DFT results

## KBeCrS$_3$ [Cmcm, No. 63]
r2SCAN results
electron mass (along c): 0.36 m_e
electron mass (along a): 4.8 m_e